## clean (10-10)-oriented GaN surface, surface N atom (bonded to 3 Ga, and to Mg of the adsorbate; 0.1 Å above the adsorbate-free surface's top heavy atom) beside intact adsorbed MgCp2, surface concentration Γ = 1.01 nm⁻²
HSE06 ΔSCF on r²SCAN+rVV10 geometries results
remark: its lab check passed, but had no case like this; partly dissociated, with a bond stretched by over 18%
N 1s binding energy (referenced to the vacuum level of the adsorbate-free surface, calibrated to one measured line): 401.63 eV
E_B(N 1s) − E_B(substrate N 1s): -0.16 eV

## clean (100) surface of germanium with p(2×2) ordering of buckled dimers, N atom (in C6H18N3Ti; bonded to 2 C and Ti; one of 2 alike) of the adsorbed product of the step Ti(NMe2)4 → Ti(NMe2)3* + NMe2*, surface concentration Γ = 0.78 nm⁻²
HSE06 ΔSCF on r²SCAN+rVV10 geometries results
remark: its lab check passed, but had no case like this; the product may have lower forms
N 1s binding energy (referenced to the vacuum level of the adsorbate-free surface, calibrated to one measured line): 403.14 eV